DFT results

[HSEsol] LiYSe2 in R-3m: volume = 22.3 Å³ per atom
[DFT (r2SCAN)] tetragonal gadolinium orthotantalate in No. 88: calculated band gap = 4.89 eV
[r2SCAN+rVV10] Fe2GeSe4 in Pma2: volume = 22.8 Å³ per atom
[r2SCAN+U] MnF3 in Fm-3m: net magnetic moment = 1.00 μB per atom